Computed values

| Compound | Case | Functional | Remark | Adsorption energy before reaction (negative if bound) [eV] | Reaction energy (from the separated reactants to the product) [eV] |
|---|---|---|---|---|---|
| Ge(111) with one H bonded to every outermost Ge atom | etch step (*Ge)3GeCl + HF(g) → (*Ge)2GeClF + *GeH (HF breaking the Ge-Ge back bond), 1.25 nm² slab cell | RPBE//r²SCAN+rVV10 | not checked against measurements | -0.09 | 0.97 |